First-principles data

crystal, space group, case, expt., functional, result
Ta6NiOs, "Pm-3, No. 200", "(111) face, nonmagnetic calculation", -, DFT (r2SCAN), surface energy 2.97 J/m²
HgZn4SeS4, "I-4, No. 82", -, -, r²SCAN+rVV10, formation energy -0.79 eV per atom
MgAl2O4 (magnesium aluminium oxide), "Pmma, No. 51", -, "MgAl2O4 (Fd-3m): shear modulus 108.2 GPa (300 K, isotropic average from single-crystal moduli), Young's modulus 260 GPa (ceramic)", DFT (r2SCAN), shear modulus 120 GPa; Young's modulus 298 GPa
KSn2I4Br, "Cmcm, No. 63", (023) face, -, DFT (r2SCAN), surface energy 0.09 J/m²
SrAg3Ru4O12, C2/m, -, -, DFT (r2SCAN), volume 13.7 Å³ per atom
Mg2GeSiP4, "I-4, No. 82", -, -, "the study of doping limits (r²SCAN+rVV10, against HSE06's band edges)", p-type doping limit above the valence-band top 0.45 eV; n-type doping limit below the conduction-band bottom 0.07 eV; higher doping limit 0.45 eV
Ca2AuC8, "R-3m, No. 166", -, -, DFT (r2SCAN), density 3.96 g/cm³; energy above competing phases 61 meV/atom; cohesive energy 6.39 eV/atom; states at Fermi level 0.30 per eV per atom
GeSi6C7, R3, -, -, "the study of doping limits (r²SCAN, against HSE06's band edges)", p-type doping limit above the valence-band top -0.43 eV; n-type doping limit below the conduction-band bottom -1.78 eV; higher doping limit -0.43 eV
ZnNi3O4, "I4/mmm, No. 139", -, -, hybrid DFT (HSE06), calculated least direct gap 3.84 eV; density 6.85 g/cm³; energy above competing phases 36 meV/atom
alpha-plumbous oxide, -, -, -, vdW-DF-cx, magnetic moment 0.00 μB per atom
Ir2Si3Se3, "R-3, No. 148", (0001) face, -, r²SCAN+rVV10, surface energy 1.15 J/m²
SnC2O4 (tin oxalate), "C2/c, No. 15", -, -, hybrid DFT (HSE06), calculated least direct gap 3.85 eV; calculated band gap with spin-orbit coupling 3.83 eV